Calculated properties

r2SCAN meta-GGA run on Ru–CdSe(10-10) interface finished: interfacial energy = 1.53 J m⁻²
r2SCAN meta-GGA run on NiSi on Si(110), with segregated Mg finished: interfacial energy = 1.15 J m⁻²
r2SCAN meta-GGA run on ScIn3–4H-SiC(000-1) interface finished: interfacial energy = 1.15 J m⁻²
r2SCAN meta-GGA run on PtSn2 on 6H-SiC(000-1) finished: interfacial energy = 1.48 J m⁻²
r2SCAN meta-GGA run on RuSb on β-Ga2O3(100) finished: interfacial energy = 1.20 J m⁻²
r2SCAN meta-GGA run on TiSi on ZnO(0001) finished: interfacial energy = -1.40 J m⁻²
r2SCAN meta-GGA run on Sc3In–Ga2AsP(110) interface finished: interfacial energy = -1.18 J m⁻²
r2SCAN meta-GGA run on TaSi2–Si(110) interface, with segregated In finished: interfacial energy = 1.61 J m⁻²
r2SCAN meta-GGA run on Pd–AlSb(110) interface finished: interfacial energy = -3.13 J m⁻²
r2SCAN meta-GGA run on VH2–InGaAs2(001) interface finished: interfacial energy = 1.19 J m⁻²
r2SCAN meta-GGA run on V3B2–Si(111) interface finished: interfacial energy = 1.44 J m⁻²
r2SCAN meta-GGA run on LaNi5–ZnO(0001) interface finished: interfacial energy = -0.07 J m⁻²